Computed values

## BaLaNiRuO6 in I-4
DFT (r2SCAN) results
net magnetic moment: 0.00 μB per atom

## Cs3AgSi5 in Imm2
hybrid DFT (HSE06) results
calculated least direct gap: 1.39 eV

## Na2HfO3 in C2/m
DFT (r2SCAN) results
volume: 12.2 Å³ per atom

## CsTlCr2Cl6 in Cc
r²SCAN+U+rVV10 results
density: 4.23 g/cm³

## Ge3Te2Se in P31m
r²SCAN+D4 results
formation energy: -0.04 eV per atom

## KYVO4 in P4/nmm
r²SCAN+U results
formation energy: -2.94 eV per atom

## LiNiO2 in I41/amd
r²SCAN+U+rVV10 results
lead of parallel spins over the best other order: -7 meV per magnetic atom

## Ba3TiTc2O9 in Amm2
DFT (r2SCAN) results
formation energy: -2.75 eV per atom

## Rb2AgTaS4 in Fddd
r²SCAN+rVV10 results
density: 4.21 g/cm³
energy above competing phases: -10 meV/atom
cohesive energy: 4.39 eV/atom

## NbNiBe2 in R-3m
DFT (r2SCAN) results
formation energy: -0.30 eV per atom

## MnZn in I4122
DFT (r2SCAN) results
density: 7.07 g/cm³
cohesive energy: 2.38 eV/atom
states at Fermi level: 0.604 per eV per atom

## Ba5Sc4O11 in I4/mmm
DFT (r2SCAN) results
net magnetic moment: 0.00 μB per atom

## K2SnBi2 in Ibam
r²SCAN+rVV10 results
density: 4.94 g/cm³
cohesive energy: 2.44 eV/atom

## HgZn2Cl6 in C2/m
an optimally tuned hybrid (PBE-based) results
tuned share of exact exchange at short range: 42.1 %
spread of the Wannier function that it's tuned on: 1.29 Å²

## K2CuFeO4 in R-3m
r²SCAN+U results
calculated band gap: 0.93 eV

## Rb3GdF6 in P2_1/c
r²SCAN+rVV10 results
formation energy: -3.54 eV per atom

## NaBaAsO4 in P3m1
DFT (r2SCAN) results
density: 4.66 g/cm³
energy above competing phases: 17 meV/atom
cohesive energy: 4.73 eV/atom

## ScGa2 in Imma
DFT (r2SCAN) results
density: 5.77 g/cm³
energy above competing phases: -17 meV/atom
cohesive energy: 3.86 eV/atom
states at Fermi level: 0.51 per eV per atom

## BaSrIrH5 in P4/nmm
DFT (r2SCAN) results
net magnetic moment: 0.00 μB per atom

## rhombohedral Al4C3 in R-3m
diffusion Monte Carlo on cohesion (with LDA's fixed nodes) results
cohesive energy by diffusion Monte Carlo: 5.53 eV per atom

## La2Al2Si in Cmcm
DFT (r2SCAN) results
net magnetic moment: 0.10 μB per atom

## NaBa3NbO6 in R-3c
r²SCANh results
calculated least direct gap: 4.45 eV
density: 5.71 g/cm³
energy above competing phases: -52 meV/atom

## CrVF5 in C2/c
r²SCAN+rVV10 results
net magnetic moment: 0.00 μB per atom
measured: saturation moment per atom = 0.123 μB

## NbPSe3 in R-3
DFT (r2SCAN) results
net magnetic moment: 0.00 μB per atom

## C14 LuMg2 in P63/mmc
DFT (r2SCAN) results
density: 5.01 g/cm³
energy above competing phases: -13 meV/atom
cohesive energy: 2.63 eV/atom
states at Fermi level: 0.76 per eV per atom

## Ca2Ni2GaSi3 in Amm2
DFT (r2SCAN) results
volume: 17.3 Å³ per atom

## Mg2Ru5Sn3 in P6_3/mmc
DFT (r2SCAN) results
density: 9.26 g/cm³
energy above competing phases: 126 meV/atom
cohesive energy: 4.50 eV/atom
states at Fermi level: 0.75 per eV per atom

## Pb6MgGe7O21 in R-3
r²SCAN+rVV10 results
formation energy: -1.79 eV per atom

## KCrF6 in R-3
r²SCAN+U results
volume: 13.7 Å³ per atom

## LiN3 in C2/m
DD-r²SCANH results
excess of the least direct gap over the band gap by DD-r2SCANH: 0.55 eV

## CrV2SbO8 in C2/m, element: V
PBEsol+U+V (U and V by linear response) results
largest moment of an atom by PBEsol+U+V: 2.49 μB

## RbBeP in P6_3/mmc
r²SCAN+rVV10 results
volume: 22.1 Å³ per atom